Computed values

* Sc3Pd2Cu (space group P-3m1, #164): MACE-MPA-0 (machine-learned potential) bulk modulus B 89 GPa
* CrRu4 (space group I4/m): MACE-MPA-0 (machine-learned potential) bulk modulus B 295 GPa
* HgMoO4 (space group I4_1/a, #88): rVV10 bulk modulus B 93 GPa
* WRu2Ni (space group P4/mmm, #123): MACE-MPA-0 (machine-learned potential) bulk modulus B 317 GPa
* CaCo2Pb2 (space group I4/mmm): DFT-r2SCAN bulk modulus B 74 GPa
* TaVW2 (space group Fm-3m, #225): DFT-r2SCAN bulk modulus B 255 GPa
* TiAu2 (space group P6/mmm, #191): MACE-MPA-0 (machine-learned potential) bulk modulus B 144 GPa
* Ni3Al3Si (space group R-3m, #166): PET-OMat-S (machine-learned potential) bulk modulus B 147 GPa
* Mg4La4BiAs3O2 (space group Amm2, #38): DFT-r2SCAN bulk modulus B 79 GPa
* Mg2ZnAl (space group P4mm): DFT-PBEsol bulk modulus B 52 GPa
* Ag: DFT-PBEsol bulk modulus B 119 GPa [experiment: bulk modulus 103.6 GPa]
* Au2Al3Zn (space group Pn-3m, #224): DFT-HSE06 bulk modulus B 106 GPa
* AsI2 (space group P-1): PBEsol+D3 bulk modulus B 25 GPa
* CaAgGa3 (space group I-4m2, #119): DFT-PBEsol bulk modulus B 67 GPa
* TiWMoCo (space group Imm2, #44): PET-OMat-S (machine-learned potential) bulk modulus B 203 GPa
* Cs4Au2BiP (space group Amm2, #38): DFT-PBEsol bulk modulus B 16 GPa